Formula & Symmetry & Theory & Formation energy [eV/atom] & experiment \\
\hline
α-zinc pyrovanadate & - & DFT-HSE06 & -2.14 & - \\
Ba1 Bi3 K2 O9 & P$\bar{3}$m1, trigonal & r2SCAN+rVV10 & -1.60 & - \\
C6 Nb1 Zr5 & C2/m, monoclinic & DFT-r2SCAN & -0.96 & - \\
In1 Lu1 O3 & Ibca, orthorhombic & DFT-r2SCAN & -2.83 & - \\
BiCuP2Se6 & R-3 & r2SCAN+rVV10 & -0.22 & - \\
Y6Te2S & P21/c & DFT-r2SCAN & -1.17 & - \\
As2 O6 S1 & P2$_{1}$2$_{1}$2, orthorhombic & r2SCAN+rVV10 & -1.33 & As2 O6 S1 (phase not stated): formation enthalpy -1194.3 kJ/mol, or -1.3754 eV/atom (298.15 K) \\
In6Se3S2 & P21/m & r2SCAN+rVV10 & -0.49 & - \\
La2 Ni1 Zn1 & Amm2, orthorhombic & DFT-r2SCAN & -0.26 & - \\
Ba3TaO6 & C2/m & DFT-r2SCAN & -2.92 & - \\
1T-TaSe2 & P-3m1 & r2SCAN+rVV10 & -0.91 & - \\
Y4MgCo & F-43m & DFT-r2SCAN & -0.06 & - \\
Bi2 Mg2 Yb1 & P$\bar{3}$m1, trigonal & r2SCAN+rVV10 & -0.65 & - \\
In1 La2 Te1 & Fm$\bar{3}$m, cubic & DFT-r2SCAN & -0.91 & - \\
molybdenum phosphide & Pnma, orthorhombic & DFT-r2SCAN & -0.61 & - \\
scheelite-type AgTcO4 & I41/a & r2SCAN+rVV10 & -1.25 & - \\